r²SCAN+rVV10 run on MgWO4 (magnesium tungsten oxide) (#15), sheet, 1-layer-thick film finished: ionization energy = 8.71 eV
HSE06 run on Bi2Se3O10 (#15), Mg_Bi center, 1 out of 4 finished: calculated largest gap near EF = 3.755 eV, calculated energy of the lowest unoccupied state relative to the highest occupied state = 1.305 eV, total spin moment per cell = 1 μ_B, maximum site-projected spin moment = 0.245 μ_B
r²SCAN run on HgZn2S2Te (#156) finished: cell length a = 4.113 Å, cell length c = 10.09 Å
r²SCAN run on TiGaAl (#141), Nb_Ti center, 1 out of 8 finished: cell length a = 3.939 Å, cell length c = 24.18 Å, average nearest-neighbor distance at the 12-coordinate dopant site = 2.839 Å, lattice volume change on a per-atom basis = 0.347 %
r²SCAN+SOC run on rhombohedral barium bismuthate, Re_Bi center (site 1 of 2), 1 out of 6 finished: substitution energy E_sub = -4.51 eV
PBEsol run on MgHfZrZn (#99) finished: density of states N(E) averaged over approximately EF ± 0.4 eV = 0.718 states/eV per atom
PBEsol run on BaCaGe (Pnma), Na substituting for Ca, 1 in 8 finished: substitution energy E_sub = 1.07 eV
PBEsol run on Cd2ZnS3 (010) surface (#31), film thickness 12.1 Å finished: ionization energy = 5.91 eV
PBEsol run on Co2Al5 (R-3m), (11-20) surface, 4.1 Å film finished: mean distance to the closest neighbouring atom = 2.481 Å, slab thickness d between the centres of the outermost atoms = 2.935 Å, minimum distance between any two atoms = 2.186 Å
r²SCAN run on CaCrNiP2 (#22) finished: cell length a = 5.382 Å, cell parameter along the b axis = 5.384 Å, cell length c = 10.83 Å, crystal density = 4.502 g/cm³, mean distance to the closest neighbouring atom = 2.409 Å, mean bond length at the Ca site for 22-fold coordination = 3.375 Å
WC run on PtCoO2 (#166) finished: density of states N(E) averaged over approximately EF ± 0.4 eV = 0.252 states/eV per atom
PBEsol run on Cs2Mg2KTlTe4 (#8) (remark: doubtful) finished: me* = 0.40 m_0
r²SCAN+D3(BJ)-ATM run on Ti7GaN2 (Fm-3m) (remark: doubtful: the average over energy may be far from the value at the Fermi level itself, and can even change the other way) finished: density of states N(E) averaged over approximately EF ± 0.4 eV = 0.822 states/eV per atom
PBEsol run on MgZr12Al3 (#123), Sn_Al center (site 1 of 2), 1 out of 6 finished: substitution energy E_sub = -0.39 eV
HSE06 run on Nb4RuRhAl6 (#164) finished: bulk modulus B0 = 180 GPa
r²SCAN+SOC run on SrCa2LaRu (#123), neutral La_Ru center, 30-atom supercell, referenced to the pure elements (remark: doubtful: it includes the strain energy of another functional's geometry) finished: defect formation enthalpy ΔHf = 1.66 eV